SnHgCu$_{2}$S$_{3}$Te [Cm], selenium at the sulfur position (Se$_{S}$) (site 2 of 2), 1 of 12 replaced; PBEsol; substitution energy 0.1 eV
NbIr [P4/mmm], Cr substituting for Nb, 1 in 16; r²SCAN-L (remark: doubtful: it includes the strain energy of another functional's geometry); substitution energy 0.7 eV